| crystal | symmetry | case | experimental value | theory | remark | result |
|---|---|---|---|---|---|---|
| BiOSbSr₄ | #107 | - | - | HSE06 hybrid DFT | - | calculated minimum direct band gap 1.673 eV; direction-averaged hole mass mh (harmonic mean) 0.266 m₀; isotropic shear modulus μ (Hill approximation) 27.33 GPa; polycrystalline Young's modulus (Hill) 66.41 GPa; elastic stiffness constant C11 84.07 GPa; elastic stiffness constant C12 22.57 GPa |
| Ca2FeAgO6 | R-3 | - | - | MS-PBEl | - | V/N 11.8 Å^3/atom |
| intermetallic Mg₃NiSc₄ | #229 | - | - | DFT (PBEsol) | - | V/N 20.3 Å^3/atom |
| Al₃As₂N | #119 | +1.5% [110] uniaxial strain | - | HSE06 hybrid DFT | - | calculated band gap 1.04 eV |
| intermetallic YAu₂ | #139 | - | - | DFT (PBEsol) | - | bulk modulus B0 115 GPa |
| PtTe₂ (platinum ditelluride) | #58 | - | - | DFT (PBEsol) | - | electronic density of states near the Fermi level (within about 0.2 eV) 0.611 states/eV per atom |
| Hg₂I₂P | #2 | - | - | rVV10 | - | bulk modulus B0 19 GPa |
| LaZnSi | P-6m2 | - | - | HSE06 hybrid DFT | - | V/N 22.7 Å^3/atom |
| GeO | P4/nmm | - | - | r2SCAN+rVV10 | - | lattice parameter along the a axis 3.553 Å; cell parameter along the c axis 4.323 Å; crystal density 5.395 g/cc; average nearest-neighbor distance 2.052 Å; average nearest-neighbor distance around Ge (CN = 4) 2.052 Å |
| LaMn₂Sb₂ (lanthanum manganese antimonide) | #164 | - | - | DFT (PBEsol) | without LO-TO splitting | highest-frequency Γ mode without LO–TO splitting 224 cm-1 |
| ringwoodite (magnesium orthosilicate) | - | under biaxial strain of -2.4% in the (001) plane | unstrained Mg2SiO4 (forsterite, Pnma): band gap = 8.8 eV (298 K, approximate value) | optPBE-vdW | - | calculated band gap 5.24 eV |
| RbCdYF₆ (rubidium cadmium yttrium fluoride) | #149 | - | - | DFT (PBEsol) | - | lowest ω_opt(Γ) (< 0 if imaginary) 64.42 cm-1; ⟨ε∞⟩ 2.064; mean long-wavelength refractive index 1.437; birefringence (ne − no) -0.070 |